Co$_2$Ni$_3$As$_2$ (cobalt nickel arsenide), film with its surfaces parallel to the (010) planes, about 11 Å thick (on the ordered crystal's own axes) / LDA / magnetic moment 0.22 μB/atom